Formula	Space group	Case	Theory	Density of states within about 0.4 eV of the Fermi level [states/eV per atom]
tetragonal VPt12Pd3	P4/mmm	Au_Pt (site 3 of 5), 2.08% Au-doped	r²SCAN	1.285